{"compound": "180° DW on (11-20) in wurtzite-type ZnO", "system": "the armchair inversion boundary, at -4% biaxial strain across the polar axis", "method": "HSE06 on r2SCAN+rVV10 geometries", "remark": "not checked against measurements; small changes of the gap are unreliable", "calculated electronic band gap (of a single domain, on the supercell's k-mesh) [eV]": 2.48, "calculated electronic band gap (with the walls, on the supercell's k-mesh) [eV]": 2.50, "valence band maximum referenced to the monodomain VBM [eV]": 0.04, "conduction band offset relative to a single domain [eV]": 0.06}
{"compound": "alpha-quartz SiO2", "system": "gold incorporated on the silicon sublattice (AuSi), net spin 0 μB at charge -1 and 1 μB at charge -2", "method": "DD-r2SCAN", "configuration coordinate displacement ΔQ for the -1/-2 transition [amu^½ Å]": 17.47, "largest atom displacement on changing charge state, -1/-2 [Å]": 1.36}
{"compound": "Nb on Al's site in a stack of amorphous Al2O3 between Mo(110) electrodes", "system": "2.4 Å from the electrode's outer plane at interface 1, at a site bonded to 4 O, 8.9×10¹³ per cm²", "method": "HSE06", "remark": "one site in one model; includes another atom's leaving its site; includes a wider rearrangement of the stack; a hybrid's energy for a metal is a doubtful reference; not checked against measurements", "formation energy at the electrode's Fermi level (against bcc Nb and fcc Al) [eV]": 0.84}
{"compound": "4H-SiC", "space_group": "P63mc", "system": "C on Si's site, in its lowest form at each charge", "method": "HSE06", "remark": "not checked against measurements", "hydrostatic strain-induced shift in formation energy for charge state q = 0 at ΔV/V = -1.5% [meV]": -223, "hydrostatic strain-induced shift in formation energy for charge state q = 0 at ΔV/V = +1.5% [meV]": 215, "change in defect formation energy at -2% biaxial strain in the (001) plane for charge state 0 [meV]": -561, "change in defect formation energy at +2% biaxial strain in the (001) plane for charge state 0 [meV]": 498, "ΔEf (q = 0) at -1% strain under uniaxial stress along [100] [meV]": -107, "ΔEf (q = 0) at +1% strain under uniaxial stress along [100] [meV]": 104}
{"compound": "HfGe2", "space_group": "Cmcm, orthorhombic", "system": "r2SCAN structure, axes c < a < b", "method": "PBEsol + Boltzmann transport with a constant relaxation time", "remark": "the same calculation in r2SCAN missed its lab check on Hall coefficients for a constant mean free path; so anisotropic that a polycrystal's value can lie far from the mean", "ordinary low-field Hall coefficient RH for B ∥ a at 295 K (negative for electrons) [×10⁻¹⁰ m³/C]": -22.3, "initial slope dρ_H/dB of the ordinary Hall resistivity for B ∥ b at 295 K (negative if electron-like) [×10⁻¹⁰ m³/C]": -3.33, "low-field ordinary RH (295 K, H ∥ c) [×10⁻¹⁰ m³/C]": -24.7, "directionally averaged low-field Hall coefficient R0 at T = 295 K [×10⁻¹⁰ m³/C]": -16.8}
{"compound": "intermediate species in the gas-phase formation of Rh(SiH2Cl)(CO)2 from RhCl(CO)2 and SiH2 via insertion", "system": "singlet, with both the old and the new bonds, off the path", "method": "ωB97M-V//ωB97X-D3(BJ)", "remark": "not checked against measurements", "ΔH(298 K) relative to separated reactants [kJ mol⁻¹]": -223.7}
{"compound": "a-InGaO (In:Ga = 3:1)", "system": "O atom (bonded to 2 In and 1 Ga; 3.32 Å from the defect) at an O vacancy holding one H (charge +1; as H on metal; the missing O was bonded to 3 In and 1 Ga; nearest metals Ga at 1.8 Å, In at 2.3 Å, In at 2.4 Å, In at 2.8 Å and In at 3.7 Å)", "method": "r2SCAN", "remark": "not checked against measurements; a learned potential made the glass; without the cell's charged background, about 0.2 eV higher per unit of positive charge; with the core hole its sign may differ", "ΔEB(O 1s, initial state) with respect to the pristine-film O average [eV]": -0.08, "initial-state chemical shift of the O 1s XPS binding energy from the same atom's defect-free value [eV]": -0.02}
{"compound": "the gas-phase reaction Sn(tBu)(NMe2)3 → SnH(tBu)(NMe2)2 + MeN=CH2", "method": "r2SCAN-D4//PBE0-D3(BJ)", "remark": "not checked against measurements", "single-step enthalpy barrier at 298 K [kJ mol⁻¹]": 203.9}
{"compound": "isolated B⁰–Ni⁰ atom pair", "system": "lowest electronic state found, relative to the separate atoms", "method": "scalar-relativistic Hartree-Fock", "remark": "not checked against measurements", "pair interaction energy at an interatomic distance of 0.1 Å [eV]": 9941.3, "pair interaction energy at an interatomic distance of 0.125 Å [eV]": 6926.1, "pair interaction energy at an interatomic distance of 0.15 Å [eV]": 5041.4, "pair interaction energy at an interatomic distance of 0.2 Å [eV]": 2877.4, "pair interaction energy at an interatomic distance of 0.25 Å [eV]": 1763.3, "pair interaction energy at an interatomic distance of 0.3 Å [eV]": 1148.9}
{"compound": "substrate-free ZrO2 film 6 cation layers thick, cut parallel to the (101) plane of the tetragonal P42/nmc crystal", "system": "indexed on a 3.6 × 3.6 × 5.2 Å cell, bare, doped with 2 Y for Zr and 1 O vacancy per 45 Å² cell, dopants in the outermost cation layer", "method": "one-shot HSE06 on r2SCAN+rVV10 orbitals and geometries", "remark": "not checked against measurements", "energy of solution of cubic bixbyite Y2O3 with formation of monoclinic ZrO2 [eV per Y]": -0.707}
{"compound": "W5Si3", "space_group": "I4/mcm, tetragonal", "system": "tungsten vacancy (VW), the 4b W site", "method": "LAK + defect scattering theory", "remark": "not checked against measurements; spin-orbit coupling would change it", "isotropic average of the dilute-limit defect resistivity per at.% [μΩ cm per at.%]": 48.0}
{"compound": "Al5Mo", "space_group": "R-3c", "system": "interstitial O", "method": "r2SCAN", "remark": "not checked against measurements", "relative formation energy of O (most stable site = 0) under extreme Al-rich conditions, at which a native defect forms at no energy cost [eV]": 0.00, "relative formation energy of O (most stable site = 0) under extreme Mo-rich conditions, at which a native defect forms at no energy cost [eV]": 0.00, "E_f − E_f,min for O sites at mid-range chemical potentials [eV]": 0.00}
{"compound": "low-density non-crystalline InGaZnO4 (mass density 4.75 g/cm³)", "system": "O atom (neighbours Ga at 1.88 Å (which has 4 O), Ga at 1.90 Å (4 O), In at 2.07 Å (4 O); 2.77 Å from the defect) at an O vacancy (charge +1; the missing O was bonded to 3 In; nearest metals In at 2.0 Å, In at 2.2 Å, In at 2.3 Å, Ga at 3.3 Å and Ga at 3.7 Å)", "method": "HSE06 on r2SCAN geometries", "remark": "not checked against measurements; a learned potential made the glass; this form is never the stable one in HSE06", "A_iso(¹⁷O) [MHz]": -110, "principal value of A(¹⁷O) with the smallest magnitude [MHz]": -100, "¹⁷O hyperfine tensor eigenvalue of second-largest magnitude [MHz]": -100, "¹⁷O hyperfine principal value (largest in magnitude) [MHz]": -131}
{"compound": "isolated As⁰–Nb⁰ atom pair", "system": "lowest electronic state found, spin-unrestricted", "method": "scalar-relativistic LDA", "remark": "unlike r2SCAN's", "number of excess majority-spin electrons at a distance of 1.1 Å": 0.00}
{"compound": "scandium-doped GaN, rocksalt phase, doping level 37.5% of cation sites", "system": "stress-free, one quasi-random Ga30Sc18N48 cell", "method": "LDA", "lattice constant a [Å]": 4.288}
{"compound": "gas-phase reaction Ti(MeCp)F3 → Ti(MeCp)F2 + F", "method": "a collision-limit estimate on ωB97M(2)//PBE0-D3(BJ)", "remark": "not checked against measurements", "log10 of an upper bound on the high-pressure rate constant in s⁻¹ at 200 °C": -39.8, "log10 of an upper bound on the high-pressure rate constant in s⁻¹ at 300 °C": -29.8, "log10 of an upper bound on the high-pressure rate constant in s⁻¹ at 400 °C": -22.8}
{"compound": "InMe3 on the adsorbate-free Ti(0001) surface", "system": "coverage 0.84 per nm², reacted: split into InCH3 (on Ti) and 2 × CH3 (on Ti), 2 In-C bonds opened", "method": "rev-vdW-DF2", "remark": "the same calculation in r2SCAN+rVV10 missed its lab check; the program warned about an electronic state; other products may be lower", "reactive adsorption energy relative to the gas-phase molecule (negative = exothermic) [eV]": -4.87}
{"compound": "H atom loss from gaseous H2CN to form HCN", "system": "parent molecule: methaniminyl radical", "method": "r2SCAN-D4//ωB97X-D3(BJ)", "remark": "not checked against measurements", "energy required to break the bond at T = 0 K [eV]": 1.38}
{"compound": "perfect crystal of CsCl-type IrAl", "system": "pulled normal to (111) at 0 K with the lateral lattice held and no shear, in its smallest cell, which allows no slip, tension positive", "method": "r2SCAN", "axial stress at an applied strain of 0% [GPa]": 0.1, "axial stress at an applied strain of 3% [GPa]": 11.5, "axial stress at an applied strain of 6% [GPa]": 19.7, "axial stress at an applied strain of 9% [GPa]": 25.5, "axial stress at an applied strain of 12% [GPa]": 29.7, "axial stress at an applied strain of 15% [GPa]": 32.8}
{"compound": "beta-Si3N4", "space_group": "P63/m, hexagonal", "system": "vacancy-germanium pair (VSi–GeSi), in its lowest form at each charge", "method": "HSE06", "remark": "not checked against measurements", "double acceptor level (-1/-2) above Ev [eV]": 1.64, "pressure dependence of the (-1/-2) level above EV, d(ET − EV)/dP [meV/GPa]": 1, "linear pressure coefficient of E_CBM − ε(-1/-2) [meV/GPa]": 13}
{"compound": "a-InZnO (In:Zn = 1:3)", "system": "O atom (bonded to 4 In; 3.14 Å from the defect) at an O vacancy (charge 0; the missing O was bonded to 2 In and 2 Zn; nearest metals Zn at 1.6 Å, Zn at 1.8 Å, In at 1.9 Å, In at 2.8 Å and Zn at 2.9 Å)", "method": "HSE06 on r2SCAN geometries", "remark": "such values missed their lab check; a learned potential made the glass", "¹⁷O quadrupolar coupling constant C_Q [MHz]": -1.92}
{"compound": "hydroxylated monoclinic HfO2(-111), with 2.3 terminal OH and 2.3 bridging OH per nm²", "system": "Hf atom (in C5H6HfO; bonded to O and 5 C, and to 3 O of the surface) of the adsorbed product of the step (O)2Hf(C5H5)(NMe2)* + H2O → (O)2Hf(C5H5)(OH)* + HNMe2 (earlier: HfCp(NMe2)3 binds at O-H and loses NMe2 as HNMe2, then the grafted group loses NMe2 as HNMe2 to another O-H), coverage 0.76 per nm²", "method": "PBEsol ΔSCF on r2SCAN+rVV10 geometries", "remark": "its lab check passed, but had no case like this; its calibration, in a metal, may not carry over; the product may have lower forms; less sure for a transition metal in a compound", "Hf 4f7/2 XPS peak position on a binding-energy scale zeroed at the adsorbate-free surface's vacuum level and calibrated with one measured line [eV]": 20.85}
{"compound": "reaction of ScBr3 with HI to form ScBr2I and HBr in the gas phase", "method": "ωB97X-D3(BJ)", "ΔS_rxn at 298 K and 1 bar [J/(mol K)]": 7.9, "ZPE contribution to the enthalpy of reaction [kJ mol⁻¹]": 1.4}
{"compound": "Ge-I", "system": "substitutional zinc (ZnGe), charge -2, no free-carrier scattering, 1e20 defects/cm³", "method": "HSE06 (partly with r2SCAN force constants) + T-matrix and Boltzmann transport", "remark": "the same calculation in r2SCAN missed its lab check on dopants that give free carriers", "LTC at 300 K with the defect modelled solely by its mass difference ΔM [W/mK]": 66.2, "lattice thermal conductivity at 300 K with defect scattering from force-constant changes only [W/mK]": 48.7}